- triclinic V7NbLa8O32 in P1: DFT-HSE06 heat of formation -3.1 eV atom⁻¹
- orthorhombic ZnNiSc in Pnma: DFT-r2SCAN total magnetic moment per atom 0.0 μ_B/atom
- Mo2SeS3 in P63/mmc: r2SCAN+rVV10 K_0 55 GPa
- trigonal NiTa2Se4 in P-3m1, scheme: MBD-FI, parts: layers: HSE06+MBD-FI (on r2SCAN+rVV10's structures) HSE06 exfoliation energy per unit area with many-body dispersion (MBD-FI) 22.4 meV Å⁻²
- triclinic AgLa8Ba3F32 in P1: PBE0 calculated lowest direct bandgap 4.03 eV, density 5.72 g/cm³, energy above the convex hull of competing phases 41 meV/atom
- Ag3GeTe4 in I-42m, (103) surface: r2SCAN+rVV10 surface formation energy 0.5 J m⁻²
- cubic CeN in Fm-3m: DFT-r2SCAN heat of formation -1.7 eV atom⁻¹; vs experimental value: formation enthalpy = -78.2 kcal/mol (298 K)
- hexagonal ZnNaP in P63/mmc, neutral vacant zinc site (Va_Zn), Zn-rich: DFT-r2SCAN energy of formation 2.4 eV
- cubic Ta4K3O12 in Im-3m: DFT-r2SCAN K_0 209 GPa
- orthorhombic AlOs2Ho2 in Immm, neutral vacant aluminum site (Va_Al), Al-rich: DFT-r2SCAN energy of formation 2.9 eV
- wurtzite ZnSe: DFT-HSE06 calculated lowest direct bandgap 2.46 eV; vs experimental value: band gap = 2.8 eV (wurtzite, 0 K, direct)
- K2NiF4-type ZrSr2O4: r2SCAN+rVV10 shear elastic modulus 74 GPa, E 188 GPa
- (100)-oriented monoclinic La12Y11AlO48 surface in Cm: DFT-r2SCAN surface formation energy 0.9 J m⁻²
- chalcopyrite AlLiTe2: r2SCAN+rVV10 total magnetic moment per atom 0.0 μ_B/atom
- hexagonal InY2 in P63/mmc: DFT-PBEsol K_0 59 GPa
- chalcopyrite ZnSnP2 in I-42d, (102) surface: the study of adsorption in HSE06+D4 (starting from r2SCAN's structures) CO adsorption energy (HSE06+D4) -1.10 eV
- (11-23)-oriented α-Hf surface: r2SCAN+rVV10 E_vac − E_F 3.5 eV; vs experimental value: Hf (P63/mmc): work function = 3.53 eV (thermionic)
- rhombohedral GaPdBa2 in R3m: r2SCAN+rVV10 density 4.92 g/cm³, energy above the convex hull of competing phases 7 meV/atom, cohesive energy E_c 3.52 eV atom⁻¹, total DOS at the Fermi energy 0.73 per eV per atom
- rhombohedral TaScN2 in R-3m: DFT-r2SCAN shear elastic modulus 167 GPa, E 418 GPa
- α-As4S4, substitutional phosphorus on the sulfur site (P_S): r2SCAN+rVV10, against HSE06's band edges depth of the deepest CTL from the closest band edge 0.80 eV, E_C − E_D 1.70 eV, acceptor transition level of the dopant relative to the valence-band maximum 0.80 eV
- Na2NiCrF7 in Imma: DFT-HSE06 (remark: the magnetic order is undecided) maximum atomic magnetic moment μ_max 2.42 μB, saturation magnetic polarisation J_s 0.08 T, energy by which FM order is favored over the best competing order -3 meV per magnetic atom
- rhombohedral Zn7Mg2 in R-3m: DFT-r2SCAN shear elastic modulus 38 GPa, E 97 GPa
- HgCd3Te4 in I-42m: G0W0 from r2SCAN calculated E_g^G₀W₀ 1.27 eV; vs experimental value: Cd0.75Hg0.25Te (alloy, F-43m): optical gap = 1.03 eV (film, electrodeposited, annealed at 300 C, optical absorption)
- CaMoO3 in Pnma: r2SCAN+U, with HSE06's ε∞ static dielectric constant 23
- tetragonal Mo4VGe3 in I4/mcm: DFT-r2SCAN K_0 219 GPa
- tetragonal Ni15Co4Ta in P4/mmm: DFT-r2SCAN K_0 217 GPa
- orthorhombic ThSr2O4 in Pbam: DFT-PBEsol total magnetic moment per atom 0.0 μ_B/atom
- MnGeBr4 in C2/m: r2SCAN+U+rVV10 K_0 21 GPa
- (101)-oriented tetragonal Pt2Si surface: DFT-PBEsol surface formation energy 1.5 J m⁻²
- hexagonal Rh12Er2Ge7 in P-6: DFT-r2SCAN cell volume per atom 15 Å3/atom
- hexagonal Sc3Si5 in P-62m: DFT-PBEsol total magnetic moment per atom 0.0 μ_B/atom
- (0001)-oriented hexagonal La2NBr surface in P63/mmc: DFT-r2SCAN r²SCAN adsorption energy of O -3.06 eV